DFT results

Calculations on a (10$\bar{1}$1)-oriented Co$_6$Ge$_6$V surface (space group P6/mmm, #191) (thickness t = 3.7 Å) with DFT-r2SCAN yield a near-Fermi-level density of states (DOS, window half-width ≈ 0.2 eV) of 0.656 states/eV per atom, a spin polarisation in the vicinity of the Fermi level of 8.18 % and a largest single-site spin moment (m$_{max}$) of 2.153 μB.
Calculations on a (11$\bar{2}$0)-oriented Au$_3$Cu surface (space group R$\bar{3}$m, #166) (thickness t = 5.7 Å) with DFT-r2SCAN yield an E$_{surf}$ of 1.2 J/m^2.
With DFT-r2SCAN, we obtain for the (010) surface of MoIr5 (space group C2/m) (7.7 Å film) an E$_{surf}$ of 3.3 J/m^2.
With DFT-r2SCAN, we obtain for neutral Al on the Y site (AlY) (4-fold site) in Al$_2$Y$_3$ (space group P4/mbm, #127) (30 atoms/cell) a near-Fermi-level density of states (DOS, window half-width ≈ 0.4 eV) of 0.909 states/eV per atom.
With BLYP, we obtain for the (100) surface of Sc3Pd2 (space group P4/mbm) (7.3 Å film) a work function of 2.6 eV.
Calculations on a neutral Li interstitial in Zn5Se4Te (space group Imm2) (30-atom cell, from the pure elements) with DFT-r2SCAN yield an energy of formation of 0.8 eV.
Calculations on neutral In on the Lu site (InLu) in Ba$_2$InLuSe$_5$ (space group P2$_1$, #4) (36-atom supercell, referenced to the pure elements) with DFT-r2SCAN yield an energy of formation of 3.8 eV.
Calculations on B$_4$Cr$_3$W (space group Pc, #7) with BEEF-vdW yield a near-Fermi-level density of states (DOS, window half-width ≈ 0.4 eV) of 0.610 states/eV per atom and an energy of mixing ΔE$_{mix}$ (reference states: CrB and WB, both in space group I41/amd) of 14.73 meV/atom.
With DFT-HSE06, we obtain for a substitutional In impurity at the Sn site (InSn) (site 3 of 3) in Ni$_5$Sn$_7$ (space group I4mm, #107) (1 of 21 replaced) a near-Fermi-level density of states (DOS, window half-width ≈ 0.4 eV) of 0.279 states/eV per atom.
Calculations on Pd5Zn4Al (space group P4/mmm) with PET-OMat-S (machine-learned potential) yield a volume per atom of 14 Å³ per atom.
Calculations on the (100) surface of Y2NBi (space group P4/nmm) (11.3 Å film) with mBEEF (remark: doubtful: it includes the strain energy of another functional's geometry) yield an E$_{surf}$ of 1.0 J/m^2.
With DFT-r2SCAN, we obtain for neutral As on the Zn site (AsZn) in As$_2$Zn (space group I4$_1$22, #98) (24 atoms/cell) a mean outward displacement of first-shell atoms from the defect site of 0.128 Å and a maximum atomic displacement in the host lattice of 0.141 Å.